Calculated properties

Compound; Space group; Case; Functional; Remark; Result
the gas-phase reaction Hf(CF3)(OMe)3 → Hf(CF3)(OMe)2 + OMe; -; -; ωB97M(2)//PBE0-D3(BJ); "not checked against measurements; a species has a lower, rearranged form"; enthalpy of bond dissociation at 298 K 523.7 kJ/mol
ordered Hf0.5Zr0.5O2; P-1; Si_i, chemically ordered alloy; r2SCAN with HSE06 band edges; "a lower state may be missing; an unsure finite-size correction; such peaks were too low in GaN"; emission peak energy for radiative hole capture in charge state +2 1.37 eV
Ti2N; P4_2/mnm; interstitial H (H_i) diffusion, tunneling neglected, direction not specified; r2SCAN + harmonic transition-state theory; "not checked against measurements; rough, as the barrier is comparable to kT"; "diffusivity of deuterium relative to protium at 100 °C 0.57; diffusivity of deuterium relative to protium at 400 °C 0.66; diffusivity of deuterium relative to protium at 800 °C 0.69"
diamond-cubic Ge; -; B_Ge, at the experimental lattice parameters, charge state -1; r²SCAN; "such values missed their lab check; one k-point can split like atoms by about 0.3 eV"; "mean initial-state Ge 2p binding energy shift of 4 atoms at 2.1 Å from the defect centre, relative to the pristine crystal -0.26 eV; mean initial-state Ge 2p binding energy shift of 11 atoms at 3.9 Å from the defect centre, relative to the pristine crystal -0.22 eV; mean initial-state Ge 2p binding energy shift of 4 atoms at 4.7 Å from the defect centre, relative to the pristine crystal -0.23 eV"
N occupying the oxygen site in amorphous 5:1:6 In-Ga-Zn oxide; -; on the oxygen site formerly bound to zinc at 2.02 and 2.24 Å and to indium at 2.14 and 2.36 Å; r²SCAN; "a learned potential made the glass; not checked against measurements, and a related check on crystals missed; one site in one model"; (+1/−1) defect level above the top of the valence band 1.07 eV
amorphous HfO2 with 6.7 OH per nm²; -; "reaction O-H* + HfCp(NMe2)3 → O-Hf(C5H5)(NMe2)2* + HNMe2 (HfCp(NMe2)3 = (cyclopentadienyl)tris(dimethylamido)hafnium) at a full inhibitor layer of pivalic acid (bound by tBuCOOH + OH* → C5H9O2* + H2O; 3.3 per nm²), less one molecule per cell,, 1.19 nm² cell"; ωB97M-V//r2SCAN+rVV10; "not checked against measurements; one patch of a glass that a learned potential made"; "transition-state energy relative to the separated reactants 0.92 eV; surface reaction barrier starting from the adsorbed state 2.19 eV; change in transition-state energy due to the inhibitor (inhibited − uninhibited, most favorable site on each) 2.73 eV; energy of the adsorbed products relative to the separated reactants -0.42 eV; ΔE_rxn (separated reactants → separated products) -0.55 eV"
initially bare wurtzite ZnO(10-10), after replacing 4.5 O per nm² by S; -; reaction O(surface) + H2S(g) → S(surface) + H2O(g), 1.34 nm² cell; rev-vdW-DF2//r2SCAN+rVV10; not checked against measurements; "mean energy of reaction for building up this coverage from zero -1.00 eV; average reaction energy from 3.0 per nm² to this coverage -0.71 eV"
3R-MoS2; R3m; In_Mo; HSE06; -; "shortest In–S separation, defect charge -3 2.53 Å; In displacement from the ideal lattice site, charge state -3 0.02 Å"
amorphous InGaZnO_x (In/Ga/Zn molar ratio 1/1/2); -; "Zn atom (neighbours O at 1.93, 1.95, 1.95 and 2.12 Å; H at 1.96 Å; nearest metal Zn at 2.98 Å; 1.96 Å from the defect) at interstitial H (charge 0; as H on metal; nearest metals Zn at 1.7 Å, Zn at 2.0 Å, Ga at 2.6 Å, Ga at 3.3 Å and In at 3.3 Å)"; HSE06 on r2SCAN geometries; "a learned potential made the glass; the structure isn't a minimum in HSE06; this form is never the stable one in HSE06"; "s contribution to the local spin moment in the PAW sphere -0.010 electrons; spin-up minus spin-down p occupancy of the atom's PAW sphere -0.005 electrons; d-projected spin population within the atomic PAW sphere 0.031 electrons"
Mn adatom on Ru(0001); -; before reaction with the surface; RPBE; the same calculation in r2SCAN+rVV10 missed its lab check; energy gain on adsorption of an isolated atom, E(slab) + E(free atom) − E(adatom/slab) 3.05 eV
wz-Al0.67Sc0.33N with a cation-site La concentration of 16.7%; -; (0001)-oriented film at +2% biaxial strain, single Al24Sc16La8N48 special quasirandom structure; r2SCAN+rVV10; this method missed its lab check; thickness-mode electromechanical coupling coefficient kt² 17.7 %
amorphous In-Zn oxide (In:Zn = 1:1); -; O atom (neighbours In at 2.08 Å (which has 5 O), In at 2.10 Å (5 O), In at 2.21 Å (6 O), In at 2.29 Å (5 O)), defect-free, quenched sample 3, 1 eV broadening, energy scale calibrated to ZnO's measured peak; r2SCAN with a full core hole; "such values missed their lab check; a learned potential made the glass"; "O K-edge absorption threshold (taken at a cross-section of 0.25 Mb) 531.49 eV; normalized first moment of the O K-edge XAS spectrum over 528–548 eV 538.69 eV; O K-edge XANES peak energy (peak 1 of 2) 533.0 eV; E_peak (O K-edge XAS, 2nd of 2 peaks) 537.2 eV"